Simulation summary

hydroxylated wz-ZnO(0001) with 5.6 bridging OH per nm², reaction O-InMe2* + H2O → O-InMe(OH)* + CH4 (co-reactant's ligand exchange; following O-H* + InMe3 → O-InMe2* + CH4; the grafted In is bonded to one O and one OH of the surface), 1.08 nm² slab cell; transition-state theory on ωB97M-V//r²SCAN+rVV10 (remark: r2SCAN+rVV10 missed its lab check on barriers; the polar slab has an unscreened field); log10(rate/s⁻¹) per free site from the gas at 1 Torr, 200 °C 0.0; log10(rate/s⁻¹) per free site from the gas at 1 Torr, 300 °C 0.2; log10(rate/s⁻¹) per free site from the gas at 1 Torr, 400 °C 0.3; log10 k_ads→TS (k in s⁻¹) at 100 °C -2.9; log10 k_ads→TS (k in s⁻¹) at 200 °C 0.3; log10 k_ads→TS (k in s⁻¹) at 300 °C 2.4
amorphous 3:1:2 indium-gallium-zinc oxide, O atom (bonded to 1 In and 2 Ga; 2.85 Å from the defect) at an O vacancy holding two H (charge 0; as two H on metals; the missing O was bonded to 1 In, 1 Ga and 2 Zn; nearest metals Zn at 1.9 Å, Ga at 1.9 Å, Zn at 2.2 Å, In at 2.8 Å and Ga at 3.4 Å); LAK on r²SCAN geometries (remark: such values missed their lab check; a learned potential made the glass); oxygen-17 quadrupolar coupling C_Q 5.83 MHz
Se-doped InP (F-43m, 6.1×10²⁰ cm⁻³, 3.12% of P sites substituted), neutral dopant repeated periodically, cell clamped at the dopant-free r2SCAN+rVV10 lattice, SO coupling ignored; LAK on r²SCAN geometries (remark: the same calculation in HSE06 missed its lab check); optical bandgap increase with EF raised rigidly in the undoped host bands to give the same electron count 0.891 eV; optical mass for the same number of electrons added to the frozen bands of the undoped host 0.293 m0; bare plasma energy for the same number of electrons in the rigid bands of the undoped host 1.70 eV
Cl + Y system (two neutral atoms in free space), lowest electronic state found, unrestricted calculation; scalar-relativistic r²SCAN; ⟨S^2⟩ at 1.1 Å separation 1.01; ⟨S^2⟩ at 1.2 Å separation 6.00; ⟨S^2⟩ at 1.3 Å separation 2.00; ⟨S^2⟩ at 1.4 Å separation 0.00; ⟨S^2⟩ at 1.5 Å separation 0.00; ⟨S^2⟩ at 1.6 Å separation 0.00
Ir(PF₃)₄/Ir(111); RPBE//rev-vdW-DF2 (remark: the same calculation in rev-vdW-DF2 missed its lab check; some starts fell apart, so it may be short-lived); formation energy taking Ir(s), HF(g), PH₃(g) and H₂(g) as the reference states -4.32 eV
amorphous 10:1:1 indium-gallium-zinc oxide, In atom (neighbours O at 2.11, 2.13, 2.14, 2.19 and 2.27 Å; nearest metal In at 3.12 Å; 5.43 Å from the defect) at an O vacancy holding one H (charge 0; as H on metal; the missing O was bonded to 4 In; nearest metals In at 1.9 Å, In at 2.3 Å, Zn at 2.6 Å, In at 2.8 Å and In at 2.9 Å); r2SCAN (remark: a learned potential made the glass; it may ionize in a larger cell; this form is never the stable one in HSE06); spin-up minus spin-down s-electron count in the atomic PAW sphere 0.003 electrons; on-site p spin magnetisation within the PAW radius 0.000 electrons; d component of the site-projected spin magnetisation (PAW sphere) 0.000 electrons
amorphous 2:1:3 indium-gallium-zinc oxide, Ga atom (neighbours O at 1.81, 1.84 and 1.87 Å; H at 1.58 Å; nearest metal Zn at 2.93 Å; 1.58 Å from the defect) at interstitial H (charge -1; as H on metal; nearest metals Ga at 1.6 Å, Ga at 2.0 Å, Zn at 2.6 Å, Zn at 3.1 Å and In at 3.3 Å); HSE06 on r²SCAN geometries (remark: such values missed their lab check; a learned potential made the glass; usually not the lowest form at this charge); nuclear quadrupole coupling constant C_Q of ⁷¹Ga 8.6 MHz; EFG asymmetry parameter η 0.55
wurtzite aluminum nitride, Naᵢ diffusion, path: the lowest for long-range travel within one plane, charge +1; PBEsol (remark: depends on the cell's size; not checked against measurements); migration barrier 1.31 eV; activation volume for migration (positive when the barrier increases with pressure) 4.2 Å^3; strain derivative of the migration barrier for biaxial strain in the (001) plane (tensile positive) 104 meV/%; min. dE_m/dε over orientations (uniaxial stress ∥ [100], tensile ε > 0) 36 meV/%; (∂Em/∂ε)_max over orientations, uniaxial stress along [100], tension positive 38 meV/%
monoclinic gallium(III) oxide, N interstitial defect, charge +1, spin 1, about Cs symmetry, nucleus: O with 3 Ga at 1.84 to 1.92 Å, 2.69 Å from the atom with the most spin, mean of 2 alike; r²SCAN on HSE06 geometries; e²qQ/h for ¹⁷O 6.67 MHz; local spin population from Voronoi analysis 0.032 electrons
Hf(NEt2)4 adsorbed on dried amorphous SiO2, with strained, exposed Si and 1.4 free OH per nm², coverage 0.34 × 10¹⁴ cm⁻², molecular state; rev-vdW-DF2//r²SCAN+rVV10 (remark: the same calculation in r2SCAN+rVV10 missed its lab check; one small patch, and a learned potential made the glass; the surface is metastable, as it has a lower form; at best metastable, as a reacted form is lower in r2SCAN+rVV10); Ead (negative values indicate attraction to the surface) -1.33 eV
adsorbed titanium cluster of 5 atoms on clean GaN(101̄0), energetically preferred flat adsorption geometry; r²SCAN+rVV10 (remark: the flat form isn't level); shortest intracluster Ti–Ti distance 2.62 Å; minimum distance to surface N atoms 1.83 Å; total Bader charge of the cluster 3.61 e; net Hirshfeld spin moment of the cluster 1.8 μB; binding energy of the cluster to the surface, relative to the free cluster in the same frozen geometry (positive if bound) 15.31 eV
4H-silicon carbide in P6₃mc, #186, carbon divacancy, on a hexagonal C lattice site and a quasi-cubic C lattice site, respectively, total spin moment 0 μB in the +2 charge state and 1 μB in the +1 charge state; DD-r²SCAN (remark: from an extrapolated curve; such barriers missed their lab check, and real ones can be far lower); classical thermal barrier for electron capture from the 1D configuration-coordinate model, starting charge state +2 1.14 eV